r2SCAN+rVV10 run on hydrogenated amorphous SiCN with 21 atomic percent hydrogen (simulated as Si₄₆N₃₂C₂₆H₂₈), one HF molecule, at one cell's bottleneck, centred 1.75 Å from the nearest atom of the undisturbed glass, closest contact F to H 1.82 Å, at the transition state (remark: the glass is a bond-switching model; for the intact gas, which may also react with the glass; the gas reacts beyond the saddle; one of the path's saddles is unconfirmed, so the barrier may be too low) finished: highest harmonic frequency from the guest-only partial Hessian = 3650 cm-1, 2nd highest harmonic eigenfrequency of the guest with the glass immobilised = 660 cm-1, guest harm. vib. freq. (3rd highest, glass fixed) = 310 cm-1, guest harm. vib. freq. (4th highest, glass fixed) = 260 cm-1, guest harm. vib. freq. (5th highest, glass fixed) = 100 cm-1
HSE06-D3(BJ) on r2SCAN+rVV10 geometries run on one Ne atom on free-standing monolayer h-BN with a six-atom hole (one ring) whose 6 rim atoms each carry one H (remark: r2SCAN+rVV10 missed its lab check on the few such cases measured; partly strain, at r2SCAN+rVV10's lattice constant) finished: ΔETS for permeation (vs. free gas) = 0.84 eV, through-plane migration barrier (physisorbed state → TS) = 0.87 eV
r2SCAN-D4//PBE0-D3(BJ) run on gas-phase reaction SiH2Cl2 + NH3 → SiH2Cl(NH2) + HCl (remark: not checked against measurements; the saddle lies below the separated products; the barrier from the reactants' complex may be much higher) finished: single-step enthalpy of the transition state relative to separated reactants at 298 K = 27.1 kJ mol⁻¹
ωB97M-V//r2SCAN+rVV10 run on Hf(OEt)4 adsorbed on amorphous SiO2 with 4.1 OH per nm², coverage 0.34 per nm², reacted: split into HfC6H15O3 (on O) and C2H5O (on Si), 1 Hf-O bond opened (remark: the same calculation in r2SCAN+rVV10 missed its lab check; one small patch, and a learned potential made the glass; counts from the monomer, though the vapour can be largely dimers; the surface is metastable, as it has a lower form; other products may be lower) finished: energy of reactive adsorption from the gas phase, negative for exothermic adsorption = -2.04 eV